First-principles data

Compound & Case & Functional & Remark & Result \\
\hline
decomposition of surface-bound CH$_{3}$OH to surface-bound CH$_{2}$OH and H on Ru(0001) with 11.8 coadsorbed O atoms per nm² & supercell area of 1.02 nm² & optB88-vdW//rev-vdW-DF2 & the same calculation in rev-vdW-DF2 missed its lab check on clean surfaces' barriers; the barrier may be too high, as the path starts above the reactants' lowest state & activation energy from the adsorbed reactant 1.37 eV; reverse activation barrier from the separately adsorbed products 0.61 eV; transition-state energy referenced to the vapour-phase reactant 0.56 eV; ΔE$_{a}$,app (covered − clean), with gas-phase reference states 0.57 eV \\
conversion of adsorbed N$_{2}$H$_{4}$ to 2 NH$_{2}$ adsorbates on acac/Ir(211) at a surface ligand density of 1.6 nm⁻² & 1.82 nm² cell, acac: acetylacetonate & RPBE//rev-vdW-DF2 & the layer rearranges into a higher form than its reference, and a lower one may exist; the layer has a lower arrangement that the search missed; the search may have missed a lower arrangement of the layer & activation energy from the adsorbed reactant 0.27 eV \\
reaction Rh(cod)(Cp)* → Rh(cyclo[CH2CH2CHCHCH2CHCHCH])(Cp)* + H* on Rh(211) precovered with 7.9 O per nm² & 1.78 nm² cell, cod: 1,5-cyclooctadiene & RPBE//rev-vdW-DF2 & the surface itself rearranges; the layer rearranges into a higher form than its reference, and a lower one may exist; an adsorbate's ring lies on the surface, and has nearly left its metal; the barrier may be too high, as the path starts above the reactants' lowest state; the reactant is unbound in this method, so this means little & activation energy from the adsorbed reactant 0.87 eV \\
SiH$_{4}$* → SiH$_{3}$* + H* on Cp-precovered Mo(110) (2.3 Cp/nm²) & supercell area of 1.75 nm² & rev-vdW-DF2 & this method missed its lab check on clean surfaces' barriers; an adsorbed state may be short-lived; it may split as it lands & activation energy from the adsorbed reactant 0.01 eV \\